1. Ni5InTe (P4/mmm), Se substituting for Te, 1 in 4: OFR2 (remark: doubtful: it includes the strain energy of another functional's geometry) energy of substitution -0.1 eV
2. iron trigallide (P4_2/mnm, no. 136), point defect Re_Ga (3-fold site), 1 in 24: r2SCAN (remark: doubtful) energy of substitution 2.5 eV
3. Cr3Ni (Pm-3n, no. 223), point defect Zn_Ni, 1 in 8: optB88-vdW (remark: doubtful: it includes the strain energy of another functional's geometry) energy of substitution 0.5 eV
4. Cd2HgSe2Te (Cm, no. 8), point defect Cl_Se (next to 2 Cd and 2 Hg), 1 in 12: vdW-DF2 (remark: doubtful: it includes the strain energy of another functional's geometry) energy of substitution -0.8 eV